Task: estimate the r2SCAN+D3(BJ) result for an ultrathin sheet of VHfS₂Se₂ (#8) (1-layer slab).
Answer: formation energy per atom -1.21 eV per atom

Q: What does LAK give for PbCGe₂Si₆ (#8) (remark: doubtful: it includes the strain energy of another functional's geometry)?
A: The formation energy per atom is 0.36 eV per atom.

Q: What does DFT (LDA) give for Ti2In (P63/mmc) (remark: doubtful: it includes the strain energy of another functional's geometry)?
A: The formation energy per atom is -0.17 eV per atom.

Task: estimate the DFT-PBEsol result for AlSc₃Ga₂N₄P₂ (#8).
Answer: formation energy per atom -0.84 eV per atom

Task: estimate the DFT (LDA) result for Mg2MnBr6 (P-31m) (remark: doubtful: it includes the strain energy of another functional's geometry).
Answer: formation energy per atom -1.48 eV per atom

Q: What does DFT-PBEsol give for Al₆Cu₄AuPd (#139)?
A: The formation energy per atom is -0.32 eV per atom.

Q: What does DFT (r2SCAN) give for Cu₅Co₂ (#71)?
A: The formation energy per atom is 0.14 eV per atom.

Task: estimate the DFT (r2SCAN) result for ZnCoIrZr (#216).
Answer: formation energy per atom -0.46 eV per atom

Task: estimate the GAM result for SnBa₂O₄ (#40) (remark: doubtful: it includes the strain energy of another functional's geometry).
Answer: formation energy per atom -2.03 eV per atom

Task: estimate the DFT (r2SCAN) result for ZrLu₂O₅ (#63).
Answer: formation energy per atom -3.80 eV per atom

Task: estimate the MACE-MPA-0 (machine-learned potential) result for Au₄Ni₄YLa₅ (#2).
Answer: formation energy per atom -0.63 eV per atom

Task: estimate the DFT-PBEsol result for GaAlCu₄Ni₆ (#12).
Answer: formation energy per atom -0.21 eV per atom

Task: estimate the DFT (r2SCAN) result for MnLa₄OSe₆ (#186).
Answer: formation energy per atom -2.35 eV per atom

Task: estimate the r2SCAN+rVV10 result for CoLiNa₂H₆ (#164).
Answer: formation energy per atom -0.35 eV per atom

Task: estimate the DFT (r2SCAN) result for MnTaTi₂ (#123).
Answer: formation energy per atom -0.03 eV per atom

Task: estimate the DFT (r2SCAN) result for Sc2ZrO (Cmmm).
Answer: formation energy per atom -1.60 eV per atom

Q: What does PET-OMat-S (machine-learned potential) give for Cd6Te5Se (Cm)?
A: The formation energy per atom is -0.48 eV per atom.

Task: estimate the r2SCAN+SOC result for Au₃LaSr (#63) (remark: doubtful: it includes the strain energy of another functional's geometry).
Answer: formation energy per atom -0.85 eV per atom

Q: What does hybrid DFT (HSE06) give for NiIr₂Ge₄ (#12) (remark: doubtful: it includes the strain energy of another functional's geometry)?
A: The formation energy per atom is -0.32 eV per atom.

Task: estimate the WC result for AlPtTa (#216) (remark: doubtful: it includes the strain energy of another functional's geometry).
Answer: formation energy per atom -0.63 eV per atom

Q: What does rev-vdW-DF2 give for Ge₂SnCl₈ (#12)?
A: The formation energy per atom is -0.98 eV per atom.

Q: What does r2SCAN+rVV10+SOC give for Ga4AlP4Sb (Cm) (remark: doubtful: it includes the strain energy of another functional's geometry)?
A: The formation energy per atom is -0.45 eV per atom.

Q: What does DFT (r2SCAN) give for Zn₂Cu₂Ca (#139)?
A: The formation energy per atom is -0.16 eV per atom.

Q: What does GAM give for Ta5Nb3Mn4In4 (I4mm) (remark: doubtful: it includes the strain energy of another functional's geometry)?
A: The formation energy per atom is 0.21 eV per atom.

Task: estimate the DFT-PBEsol result for In₂Cu₂TeSeS₂ (#1).
Answer: formation energy per atom -0.37 eV per atom

In experiments on W2C (phase not stated), the formation enthalpy is -6.3 kcal/mol (298 K, combustion calorimetry).
Task: estimate the BEEF-vdW result for W₂C (#162) (remark: doubtful: it includes the strain energy of another functional's geometry).
Answer: formation energy per atom -0.02 eV per atom

Q: What does PET-MAD-S 1.6 (machine-learned potential) give for Pt₂La₂SiGe₃ (#38)?
A: The formation energy per atom is -1.00 eV per atom.

Q: What does DFT-PBEsol give for Ga₂Pd₅Ba (#71)?
A: The formation energy per atom is -0.62 eV per atom.

Task: estimate the DFT-PBEsol result for AgAu₂PdCa₄ (#166).
Answer: formation energy per atom -0.61 eV per atom

In experiments on KHSeO3 (phase not stated), the formation enthalpy is -773.49 kJ/mol (polycrystal, 298.15 K, solution calorimetry).
Q: What does DFT (LDA) give for KHSeO₃ (#2)?
A: The formation energy per atom is -1.40 eV per atom.

Task: estimate the vdW-DF2 result for V₇Ge (#139) (remark: doubtful: it includes the strain energy of another functional's geometry).
Answer: formation energy per atom 0.00 eV per atom

Task: estimate the SevenNet-l3i5 (machine-learned potential) result for Ni10Al2Se3S (Amm2) (remark: doubtful: it includes the strain energy of another functional's geometry).
Answer: formation energy per atom -0.44 eV per atom